Calculated properties

[RPBE//r2SCAN+rVV10] β-Si₃N₄(0001) with 6.0 surface NH₂ and 6.0 surface NH species per square nanometre, reaction N-HfCl3* + N2H4 → N-HfCl2(NHNH2)* + HCl (co-reactant's ligand exchange; following N-H* + HfCl4 → N-HfCl3* + HCl; the grafted Hf is bonded to one N and three NH2 of the surface), A = 1.50 nm² per surface cell (remark: r2SCAN+rVV10 missed its lab check on barriers; a higher saddle may lie on the way): ΔE‡ (from an intermediate) = 1.14 eV, transition-state energy relative to the separated reactants = 1.36 eV, reverse reaction barrier measured from an intermediate = 1.12 eV, overall activation energy, largest rise from any state to a later one, with desorption included = 1.47 eV
[r2SCAN+rVV10//rev-vdW-DF2] the reaction CCO* → CO* + C* on W(110) (remark: not checked against measurements): surface reaction energy ΔE, each adsorbate in its own cell = -0.43 eV
[HSE06 on r2SCAN geometries] amorphous In-Ga oxide (In:Ga = 2:1), O atom (bonded to 4 In; to 5 In without the defect; 2.76 Å from the defect) at an O vacancy holding two H (charge +2; as one H on metal and a hydroxyl; the missing O was bonded to 4 In; nearest metals In at 2.1 Å, In at 2.2 Å, In at 2.3 Å, In at 2.6 Å and In at 3.6 Å) (remark: such values missed their lab check; a learned potential made the glass): ¹⁷O quadrupolar coupling constant C_Q = -2.51 MHz
[optB88-vdW//rev-vdW-DF2] MoOBr₂* dissociation to MoOBr* + Br* over the hexagonal MoSi₂(101̄1) surface with Si termination (remark: the same calculation in rev-vdW-DF2 missed its lab check): transition-state energy relative to the adsorbed reactant = 0.71 eV
[TASK on r2SCAN+rVV10 geometries] As-substituted 2H-WS₂ (P63/mmc, 2.08% of S replaced, N_As = 7.7×10²⁰ cm⁻³), layered bulk, neutral dopants in a periodic supercell, undoped r2SCAN+rVV10 lattice parameters, without SOC (remark: not checked against measurements): energy of the conduction valley at 0.25 of the way from K to H relative to the band edge (undoped host) = 0.022 eV, change on doping in the energy of the conduction valley at 0.25 of the way from K to H relative to the band edge = 0.030 eV
[PBEsol] polar o-HfO₂ with 6.25% of the cations replaced by Ce, (001) film under 0% biaxial strain, one quasirandom Hf₃₀Ce₂O₆₄ supercell, lowest of the unconstrained polarization-reversal paths found, 32 f.u. reversed (remark: not checked against measurements): transition-state energy for polarization switching, relative to the initial polar state = 35.4 meV per formula unit
[HSE06-D3(BJ)//r2SCAN+rVV10] Si(100)-(2×1), with one F on each dimer atom, etch step (*Si)2SiF2 + H(g) → (*Si)SiHF2 + *Si• (H• breaking the Si-Si back bond; once the site has reacted with 1 F2), 1.18 nm² cell (remark: not checked against measurements): product energy with respect to the separated reactants = -1.19 eV
[HSE06 ΔSCF on r2SCAN geometries] monoclinic gallium oxide, C_O, charge 0, on the O site with 3 Ga at 1.84 to 1.94 Å, atom: C with 1 O at 1.62 Å and 3 Ga at 1.94 to 1.97 Å, part of the defect (remark: such values missed their lab check): C 1s binding energy minus that of interstitial carbon in charge state +4 = -8.72 eV
[r2SCAN+rVV10] 4H hexagonal PrAlO3, stress-free (remark: not checked against measurements; the 4H hexagonal cell's phonons weren't tested): energy relative to perovskite = 452.9 meV per formula unit
[LAK on r2SCAN geometries] In-Ga-Zn oxide (amorphous, 1:1:4 metal atomic ratio), O atom (bonded to 1 In, 1 Ga and 2 Zn; 3.03 Å from the defect) at an O vacancy (charge +2; the missing O was bonded to 1 Ga and 3 Zn; nearest metals Zn at 2.2 Å, Zn at 2.4 Å, Ga at 2.4 Å, Zn at 2.6 Å and Ga at 3.1 Å) (remark: such values missed their lab check; a learned potential made the glass): ¹⁷O quadrupolar coupling constant C_Q = -1.04 MHz
[r2SCAN ΔSCF on r2SCAN+rVV10 geometries] dried amorphous SiO₂ surface with strained, exposed Si and a free OH density of 1.4 nm⁻², surface Si atom (bonded to 3 O, and to O of the adsorbate; 1.0 Å below the adsorbate-free surface's top heavy atom) beside reacted EtCOOH (split into C3H5O2 (on Si) and H (on O)), θ = 0.69 nm⁻² (remark: its lab check passed, but had no case like this; one small patch, and a learned potential made the glass; the surface is metastable, as it has a lower form; other products may be lower): Si 2p3/2 core-electron binding energy (CEBE) from the adsorbate-free substrate's vacuum level on a scale anchored to one measured line = 109.54 eV, Si 2p3/2 chemical shift referenced to the substrate's own Si 2p3/2 line = 0.73 eV, Si 2p3/2 XPS shift due to initial-state effects, measured from the substrate's own peak = 0.71 eV, final-state (screening) contribution to the Si 2p3/2 binding energy shift from the substrate line = 0.02 eV
[r2SCAN with half a core hole] In-Ga-Zn oxide (amorphous, 1:3:6 metal atomic ratio), O atom (neighbours Zn at 1.97 Å (which has 4 O), Zn at 2.08 Å (4 O), In at 2.11 Å (5 O)), non-defective cell, melt-quench realization 3, spectrum broadened by 1 eV, photon energies calibrated using the experimental ZnO peak (remark: such values missed their lab check; a learned potential made the glass): oxygen K-edge XAS onset (0.25 Mb cross-section threshold) = 530.93 eV, E_centroid (O K-edge XAS, 528–548 eV) = 538.28 eV, photon energy of the 1st of 5 absorption maxima at the oxygen K edge = 533.8 eV, position of the 2nd of 5 oxygen K-edge absorption peaks = 536.2 eV, hν at O K-edge XAS peak 3 of 5 = 537.7 eV, energy of the 4th of 5 peaks in the oxygen K-edge X-ray absorption spectrum = 539.4 eV